formula & symmetry & case & expt. & functional & result \\
\hline
SnSe2 & Fd-3m & temperature: 900, bands: hse06, carriers: holes, doping: 19 & - & AMSET without the carriers' screening of phonons (r²SCAN's bands fitted to HSE06's, with spin-orbit coupling) & hole mobility at 900 K (AMSET) 3 cm² V⁻¹ s⁻¹; AMSET hole mobility along the second-best axis at 900 K 3 cm² V⁻¹ s⁻¹; fraction of hole scattering due to polar phonons in the pure crystal at 900 K 89 %; hole POP scattering rate at 900 K (undoped crystal) 412.5 per ps; μ$_{p}$ from AMSET at 900 K and 10¹⁹ holes/cm³ 3 cm² V⁻¹ s⁻¹; p-type conductivity at p = 10¹⁹ cm⁻³ and 900 K (AMSET) 5 S/cm \\
LuCuAl4 & I4/mmm & (100) surface & - & DFT (r2SCAN) & specific surface energy 1.37 J m-2 \\
monoclinic Re-Os-Pt compound Re$_{8}$OsPt & Pm & - & - & time-dependent r²SCAN & energy of the dominant peak in the electron energy-loss spectrum from time-dependent DFT 29.2 eV \\
hexagonal RhBO$_{3}$ (11$\bar{2}$1) & P6$_{3}$/m & - & - & DFT (r2SCAN) & specific surface energy 1.35 J m-2 \\
orthorhombic Zn$_{4}$H$_{2}$SCl$_{4}$ & Cmc2$_{1}$ & temperature: 300 & - & Boltzmann equation in the hybrid HSE06 & κ$_{l}$,avg (HSE06, T = 300 K) 0.72 W/(m·K); lattice thermal conductivity along the least conductive direction at room temperature (BTE, HSE06) 0.67 W/(m·K); κ$_{L}$,max/κ$_{L}$,min at room temperature (HSE06, BTE) 1.13; phonon ⟨Γ/ω⟩ at room temperature (HSE06, BTE) 4.55 %; off-diagonal share of the lattice thermal conductivity at room temperature in an HSE06 BTE calculation 21.65 % \\
cubic La$_{3}$Ga$_{3}$Cr$_{2}$O$_{12}$ (lanthanum gallium chromium oxide) & Ia$\bar{3}$d & temperature: 300 & - & Boltzmann equation in r²SCAN & mean ratio of phonon line width to phonon frequency at room temperature (DFT-BTE, r2SCAN) 1.19 % \\
Tl4ZnNb2O8 & C2/m & - & - & hybrid DFT (HSE06) & theoretical lowest direct bandgap 3.19 eV; theoretical band-gap energy (incl. SOC) 3.12 eV; ρ 6.27 g/cc; energy relative to competing phases 57 meV atom⁻¹ \\
cubic NiBa$_{2}$TeO$_{6}$ (111) & Fm$\bar{3}$m & - & - & r²SCAN+U & specific surface energy 1.00 J m-2 \\
SiS2 & P-4m2 & - & SiS2 (Ibam): formation enthalpy -0.8658 eV/atom (298 K) & r²SCAN+rVV10 & formation enthalpy -0.69 eV atom⁻¹ \\
tetragonal CaRh$_{2}$Si$_{2}$ (calcium rhodium silicide) & I4/mmm & - & - & DFT (PBEsol) & G 82 GPa; Young's modulus 205 GPa \\
O3-NaScO2 & R-3m & carriers: electrons, per-atom: 0.1 & - & DFT (r2SCAN) & r2SCAN-calculated critical temperature for superconductivity at an electron doping level of 0.1 per atom 4.7 K; anisotropic T$_{c}$ at a doping of 0.1 electrons per atom (r2SCAN) 5.2 K; λ (r2SCAN, electron doping of 0.1 e/atom) 0.50; Allen-Dynes logarithmic average frequency ω$_{ln}$ for n-type doping of 0.1 carriers per atom, calculated with r2SCAN 34.7 meV \\
cubic InLiSeS & F$\bar{4}$3m & bands: hse06, direction: fastest, kelvin: 300, field: 100, length: 50 & - & ensemble Monte Carlo (on r²SCAN's valleys corrected by HSE06) & electron peak velocity v$_{peak}$ 1.09 10⁷ cm/s; electric field to reach 90% of the maximum electron drift velocity 190 kV/cm; field E$_{p}$ at the maximum of the electron velocity-field characteristic 270 kV/cm; drift velocity of electrons in an electric field of 100 kV/cm 0.64 10⁷ cm/s; electron ⟨E⟩ at 100 kV/cm 0.056 eV; average electron transit velocity for the first 50 nm traveled in a 100 kV/cm field 0.62 10⁷ cm/s \\